{"compound": "periclase (MgO)", "system": "Ga-Sc pair (GaMg–ScMg), lowest formation energy configuration for each q", "method": "DD-r2SCAN", "remark": "the pair may not be bound; not checked against measurements", "transition level above valence band (+2/0) [eV]": 6.58, "pressure coefficient of the transition level's height above the valence band (+2/0) [meV/GPa]": 29, "pressure coefficient of the transition level's depth below the conduction band (+2/0) [meV/GPa]": 36}
{"compound": "β-Ga2O3", "space_group": "C2/m", "system": "Ga-site Ir (IrGa), net charge +1, electron spin 1/2, host Ga site with 6 bonds to O averaging 2.00 Å, symmetry close to Cs", "method": "HSE06", "net spin on all the Ga atoms [electrons]": 0.01, "net spin on all the Ir atoms [electrons]": 0.71, "net spin on all the O atoms [electrons]": 0.28}
{"compound": "bixbyite In2O3", "space_group": "Ia-3", "system": "O-site N (NO)", "method": "HSE06", "remark": "this charge state isn't settled", "distance from the N atom to its nearest neighbour, O (charge +5) [Å]": 1.25, "displacement of the N atom from the lattice site (charge +5) [Å]": 2.04}
{"compound": "prereaction complex for the ligand exchange Pt(CH3)2F4(g) + Al(CH3)3(g) → Pt(CH3)3F3(g) + Al(CH3)2F(g)", "system": "singlet state", "method": "PBE0-D3(BJ)//ωB97X-D3(BJ)", "remark": "not checked against measurements", "enthalpy at 298 K relative to the separated reactants [kJ/mol]": -76.4}
{"compound": "decomposition step of surface-bound cyclic C(O)CCHCHCHCH to cyclic CCCHCHCHCH plus adsorbed O on Ir(100)", "method": "r2SCAN+rVV10//rev-vdW-DF2", "remark": "the same calculation in rev-vdW-DF2 missed its lab check", "activation barrier from the adsorbed reactant [eV]": 1.52}
{"compound": "gas-phase abstraction Al(CH3CH(CH3)O)(CH3)2 + O → Al(CH3CH(CH3)O)(CH2)(CH3) + OH", "method": "ωB97X-D3(BJ)", "activation entropy at 298 K and 1 bar (from separated reactants, triplet path) [J/(mol K)]": -139.3, "zero-point contribution to the activation enthalpy (from separated reactants, triplet path) [kJ/mol]": -13.2}
{"compound": "4H-SiC", "space_group": "P63mc", "system": "Cl-N pair (ClC–NC), 4H polytype, charge -1, spin 1/2, on the hexagonal site of C and the hexagonal site of C, about C1 symmetry, nucleus: C with 4 Si at 1.83 to 1.89 Å, 1.83 Å from the atom with the most spin", "method": "PBEsol on HSE06 geometries", "net spin on the atom (in its Voronoi cell) [electrons]": 0.031}
{"compound": "hafnon (HfSiO4)", "system": "F-vacancy pair (FO–VO), charge -2, spin 1/2, about Cs symmetry, nucleus: O with 1 Si at 1.75 Å and 2 Hf at 2.08 to 2.20 Å, 3.91 Å from the atom with the most spin, mean of 2 alike", "method": "r2SCAN on HSE06 geometries", "remark": "in a test radical the isotropic part was over 25% off the all-electron value", "isotropic ¹⁷O hyperfine coupling a [MHz]": -25.6, "axial ¹⁷O hyperfine coupling b (A∥ = a + 2b) [MHz]": -1.73}
{"compound": "Ga-site vacancy close to the Al2SiO5/GaN(0001) interface", "system": "interface 2: N-polar GaN(000-1) against Al2SiO5, site 1.5 Å into GaN with 4 N neighbours", "method": "HSE06", "remark": "one site in one model; the defect moves or rebonds away from this site; this method missed its lab check; includes rebonding", "mass-weighted displacement ΔQ between the charge states (+1/-1) [amu^½ Å]": 15.3}
{"compound": "amorphous In-Ga-Zn-O (In:Ga:Zn = 3:2:1)", "system": "H atom (neighbours Ga at 1.52 Å (which has 3 O); nearest O at 2.60 and 2.65 Å) at an O vacancy holding one H (charge -1; as H on metal; the missing O was bonded to 1 In, 1 Ga and 1 Zn; nearest metals In at 1.7 Å, Ga at 1.8 Å, Ga at 2.7 Å, Ga at 3.1 Å and In at 3.7 Å)", "method": "LAK on r2SCAN geometries", "remark": "such values missed their lab check, which had only other elements; a learned potential made the glass; metals trap two of the electrons, and in HSE06 such forms are almost never as stable as charge +1; includes a lasting rearrangement of the glass", "quadrupole coupling C_Q of ²H [MHz]": 0.089, "field-gradient asymmetry η": 0.02}
{"compound": "cleavage of the Si–N bond by aqueous H2F3⁻ in the Si(CH3)(NH2)2-NHSiH3 cluster model of SiCN", "system": "associative pathway, 3 additional explicit waters, etchant concentration 1 mol/L", "method": "ωB97M-V/SMD//B3LYP-D4", "remark": "this method missed its lab check", "electronic energy of the third intermediate relative to the separated reactants (adduct) [kJ/mol]": -154.3, "electronic energy of the fourth transition state relative to the separated reactants (H transfer) [kJ/mol]": -121.2, "electronic energy of the fourth intermediate relative to the separated reactants (adduct) [kJ/mol]": -123.6, "electronic energy of the fifth transition state relative to the separated reactants (H transfer) [kJ/mol]": -110.0, "electronic energy of the fifth intermediate relative to the separated reactants (adduct) [kJ/mol]": -125.6, "electronic energy of the sixth transition state relative to the separated reactants (Si-N breaks) [kJ/mol]": -114.1}
{"compound": "wurtzite ZnO", "system": "Ag-Na pair (AgZn–NaZn), charge -1, Cs symmetry, atom: the defect's Na, with 4 O as neighbours", "method": "RPBE at r2SCAN's lattice", "single-atom (Einstein) wavenumber (stiffest axis, with all other atoms held) [cm-1]": 310}
{"compound": "InAs", "space_group": "F-43m", "system": "in tension along [210], other stresses relaxed", "method": "r2SCAN", "Young's modulus (at small strain) [GPa]": 65}
{"compound": "Ti2AlC", "space_group": "P63/mmc", "system": "cleavage on the (0001) plane, MAX-phase structure, cut between atomic planes 2.28 Å apart, with Ti outermost on one side and Al on the other", "method": "r2SCAN", "remark": "r2SCAN probably overstates the clean faces' magnetism", "traction (at a rigid opening of 1.05 Å) [GPa]": 25.5, "traction (at a rigid opening of 1.4 Å) [GPa]": 14.8, "traction (at a rigid opening of 1.9 Å) [GPa]": 6.83, "traction (at a rigid opening of 2.6 Å) [GPa]": 2.46, "traction (at a rigid opening of 3.6 Å) [GPa]": 0.59}
{"compound": "amorphous In-Ga-Zn oxide (In:Ga:Zn = 3:1:2)", "system": "In atom (bonded to 7 O; to 6 O without the defect; 3.12 Å from the defect) at interstitial H (charge -1; as a hydroxyl; nearest metals Zn at 2.6 Å, In at 2.8 Å, Ga at 2.8 Å, In at 2.8 Å and Zn at 2.9 Å)", "method": "LAK on r2SCAN geometries", "remark": "such values missed their lab check, which had only other elements; a learned potential made the glass; it may ionize in a larger cell; metals trap two of the electrons, and in HSE06 such forms are almost never as stable as charge +1; the sign means little, as η is near 1", "quadrupole coupling C_Q of ¹¹⁵In [MHz]": 209}
{"compound": "Si(111) surface, reconstructed (2×2) with adatoms and rest atoms and initially bare, after adsorbing 5.9 HBr per square nanometre", "system": "removal of one surface atom as SiHBr2(g), 1.53 nm² surface cell", "method": "rev-vdW-DF2//r2SCAN+rVV10", "remark": "not checked against measurements; a rebuilt layer, which a real surface needn't reach; an upper bound", "removal energy (at the easiest site found, with any ligands taken from the surface) [eV]": 3.03}
{"compound": "interstitial In atom in the vicinity of the a-HfO2/a-In3GaZn2O8 interface", "system": "1.0 Å into the amorphous HfO2 from interface 1, bonded to 4 O at charge +3, bonded to 1 In + 3 O at charge +1", "method": "HSE06", "remark": "one site in one model; a metastable level; includes a wider rearrangement of the stack; not converged with the cell's size; this method missed its lab check", "transition level above valence band of amorphous HfO2 (+2/+1) [eV]": 1.75, "transition level below conduction band of amorphous HfO2 (+2/+1) [eV]": 3.81}
{"compound": "diffusion of the pair of substitutional P and a vacancy on Al sites in bulk θ-CuAl2", "method": "r2SCAN", "remark": "not checked against measurements", "migration barrier [eV]": 0.92}
{"compound": "protolytic elimination of HCl from Ta(CH3)3(OH)Cl + H2O to form Ta(CH3)3(OH)2 in the gas phase", "method": "transition-state theory with Eckart tunneling on ωB97M-V//ωB97X-D3(BJ)", "remark": "this method missed its lab check on rates", "log10 of the reaction probability per collision (100 °C, high-pressure limit)": -8.8, "log10 of the reaction probability per collision (200 °C, high-pressure limit)": -7.8, "log10 of the reaction probability per collision (300 °C, high-pressure limit)": -7.2, "log10 of the reaction probability per collision (400 °C, high-pressure limit)": -6.7}
{"compound": "RuSi", "space_group": "Pm-3m", "system": "interstitial Br atom (Br_i), P_HBr = P_H2 = 1 bar, solid solution only, compounds not considered", "method": "r2SCAN", "remark": "not checked against measurements; the small cell strains the interstitial, raising its energy", "log10 of the solubility in Br atoms per host atom (100 °C)": -159.8, "log10 of the solubility in Br atoms per host atom (400 °C)": -90.8, "log10 of the solubility in Br atoms per host atom (800 °C)": -58.4}
{"compound": "elementary step SiH2Cl2* → SiH2Cl* + Cl* on CoSi2(111) (Si termination) with CO pre-adsorbed at 3.6 per nm²", "system": "surface cell area 1.12 nm²", "method": "harmonic transition-state theory on optB88-vdW//rev-vdW-DF2", "remark": "the same calculation in rev-vdW-DF2 missed its lab check on clean surfaces' barriers", "log10 of the forward rate constant in s⁻¹ (200 °C)": 2.6, "log10 of the forward rate constant in s⁻¹ (300 °C)": 4.2, "log10 of the forward rate constant in s⁻¹ (400 °C)": 5.3, "log10 of the backward rate constant in s⁻¹ (300 °C, per site at unit coverages)": 2.5, "log10 of the reaction probability per collision from the gas (300 °C, if the layer doesn't block it)": -6.8}
{"compound": "gaseous YEt2(OH)", "system": "name: diethyl(hydroxo)yttrium", "method": "G0W0@ωB97X-D3(BJ)//ωB97X-D3(BJ)", "remark": "not checked against measurements", "binding energy of occupied level 13 (counted from the highest, with levels of like energy grouped) [eV]": 28.4, "binding energy of occupied level 14 (counted from the highest, with levels of like energy grouped) [eV]": 31.4, "binding energy of occupied level 15 (counted from the highest, with levels of like energy grouped) [eV]": 32.1}
{"compound": "bare Rh(111)", "system": "ordered monolayer of the thiol C11H22S (R-SH → RS* + ½ H2, R = undec-10-enyl)", "method": "r2SCAN+rVV10 on rev-vdW-DF2 geometries", "remark": "not checked against measurements; a small difference, which magnifies errors", "reaction energy per added molecule (on going from 4.02 to 4.60 per nm², negative if favourable) [eV]": -2.6, "reaction energy per added molecule (on going from 4.60 to 5.36 per nm², negative if favourable) [eV]": -1.6}
{"compound": "product complex for the gas-phase ligand-exchange reaction MoH2Cl2 + AlH3 → MoH3Cl + AlH2Cl", "system": "S = 1", "method": "PBE0-D3(BJ)//ωB97X-D3(BJ)", "remark": "not checked against measurements", "enthalpy at 298 K relative to the separated reactants [kJ/mol]": -187.6}